DFT results

Formula	Space group	Functional	Magnetic-moment-induced volume change ΔV/V [%]	Degree of lattice deformation between the magnetic and nonmagnetic structures [%]
B2 Be1 Co1 Ir1	No. 129	DFT (r2SCAN)	0.13	0.03